Computed values

| Formula | Symmetry | System | Method | Remark | Result |
|---|---|---|---|---|---|
| Al2 Ga3 In2 N7 | No. 8 | - | MACE-MPA-0 (machine-learned potential) | - | formation energy -0.59 eV per atom |
| Heusler ScCu$_2$Ga(110) | - | 10.8 Å thick film | HISS | - | calculated band gap 0.00 eV |
| BaAg2VSe4 | I222 | - | SevenNet-l3i5 (machine-learned potential) | - | volume 27.5 Å³ per atom |
| K2 Pb1 Se1 Te1 | No. 11 | - | r²SCAN+rVV10+SOC | doubtful: it includes the strain energy of another functional's geometry | formation energy -0.95 eV per atom |
| BaCaCo2O5 | P4/mmm | - | HSE06 hybrid DFT | - | net magnetic moment 0.77 μB per atom |
| Co8 N1(111) | No. 225 | 12.3 Å thick film | DFT (PBEsol) | - | mean distance to the nearest neighbour 1.975 Å; distance between the film's outermost nuclei 10.21 Å; shortest distance between two atoms 1.813 Å |
| Ag1 Au1 Zr6(100) | No. 139 | 9.0 Å thick film | HSE06 hybrid DFT | doubtful: it includes the strain energy of another functional's geometry | surface energy 1.68 J/m² |
| Rb2Na2MgCd3Bi4 | Fmm2 | - | PET-MAD-S 1.6 (machine-learned potential) | - | bulk modulus 19 GPa |
| TiNbAl2 | P4/mmm | neutral Nb vacancy, 32-atom cell | r2SCAN meta-GGA | - | mean outward shift of the defect site's first shell of neighbours -0.026 Å; largest shift of a host atom 0.032 Å |
| ordered Ba$_{0.5}$Sr$_{0.5}$Al$_2$ | No. 216 | neutral missing barium atom ($\mathrm{v_{Ba}}$), 24-atom simulation cell, with respect to the elemental phases | vdW-DF2 | - | formation energy 1.19 eV |
| Au2 Mg4 Ni1(10-10) | No. 166 | 5.2 Å thick film | DFT-LDA | doubtful: it includes the strain energy of another functional's geometry | surface energy 1.24 J/m² |
| ordered WS$_{1.5}$Se$_{0.5}$ | No. 8 | - | rev-vdW-DF2 | - | mean spacing of the layers 6.298 Å |
| Al1 Ga2 Ni4 Y1(10-10) | No. 166 | 4.6 Å thick film | HSE06 hybrid DFT | - | density of states within about 0.2 eV of the Fermi level 0.489 states/eV per atom |
| Ge2 Sb2 Se5 | No. 164 | sheet, layer count 1 | r²SCAN+rVV10 | - | formation energy -0.20 eV per atom |
| Al6 Au1 Ba1 | No. 123 | neutral missing aluminum atom ($\mathrm{v_{Al}}$) (5-fold site), 32-atom simulation cell, with respect to the elemental phases | DFT (PBEsol) | - | formation energy 1.43 eV |
| Ga1 In2 O6 Sc1 | No. 8 | neutral hydrogen interstitial defect ($\mathrm{H_{i}}$), 30-atom simulation cell, with respect to the elemental phases | MACE-MPA-0+D3(BJ) (machine-learned potential) | - | formation energy -0.74 eV |